First-principles data

With vdW-DF2, we obtain for Mo substituting for Sb (site 1 of 3) in SbTe (space group P-3m1) (1 in 18) (remark: doubtful: it includes the strain energy of another functional's geometry) a substitution energy of 0.80 eV.